formula & case & functional & remark & result \\
\hline
amorphous InGaZnO4 of low density (5.53 g/cm³) & In atom (bonded to 6 O at 2.09 to 2.43 Å), defect-free, quenched sample 4 & r²SCAN & such values missed their lab check, which had only other elements; a learned potential made the glass & indium-115 quadrupolar coupling C_Q 223 MHz; quadrupole asymmetry parameter η 0.69 \\
amorphous indium-zinc oxide (1:1 In:Zn) & In atom (bonded to 6 O; 2.70 Å from the defect) at an O vacancy (charge +2; the missing O was bonded to 2 In and 2 Zn; nearest metals Zn at 2.3 Å, In at 2.5 Å, In at 2.7 Å, Zn at 3.1 Å and Zn at 3.2 Å) & r²SCAN & such values missed their lab check, which had only other elements; a learned potential made the glass & indium-115 quadrupolar coupling C_Q 232 MHz; quadrupole asymmetry parameter η 0.66 \\
amorphous multicomponent oxide with In, Ga and Zn cations in a mole ratio of 2:1:1 & In atom (bonded to 5 O; 3.73 Å from the defect) at an O vacancy (charge 0; the missing O was bonded to 1 In and 2 Ga; nearest metals Ga at 1.6 Å, Ga at 1.6 Å, In at 2.1 Å, Zn at 3.2 Å and In at 3.2 Å) & LAK on r2SCAN geometries & such values missed their lab check, which had only other elements; a learned potential made the glass; the sign means little, as η is near 1 & indium-115 quadrupolar coupling C_Q -273 MHz \\
amorphous In2O3 & In atom (bonded to 5 O; 2.47 Å from the defect) at an O vacancy holding one H (charge +1; as H on metal; the missing O was bonded to 3 In; nearest metals In at 2.0 Å, In at 2.2 Å, In at 2.5 Å, In at 3.2 Å and In at 3.7 Å) & HSE06 on r2SCAN geometries & such values missed their lab check, which had only other elements; a learned potential made the glass & indium-115 quadrupolar coupling C_Q 394 MHz \\
amorphous indium-gallium oxide (3:1 In:Ga) & In atom (bonded to 6 O; 3.98 Å from the defect) at an O vacancy (charge 0; the missing O was bonded to 3 In and 1 Ga; nearest metals In at 1.9 Å, In at 2.2 Å, In at 2.5 Å, Ga at 3.1 Å and Ga at 3.5 Å) & r²SCAN & such values missed their lab check, which had only other elements; a learned potential made the glass; it may ionize in a larger cell; includes a lasting rearrangement of the glass; the sign means little, as η is near 1 & indium-115 quadrupolar coupling C_Q 177 MHz; quadrupole asymmetry parameter η 1 \\